| Compound | Space group | System | Functional | E_sol(Pb) [eV] | Dissolution energy of lead at saturation [eV] | Pb impurity relaxation volume Ω_rel [Å³] |
|---|---|---|---|---|---|---|
| Ti2GeSi | #11 | dilute-limit Pb incorporation | r2SCAN meta-GGA | 2.30 | 2.30 | 11.5 |
| Mn3FeSi4 | R3 | dilute Pb solute | r2SCAN meta-GGA | 3.60 | 3.60 | 14.7 |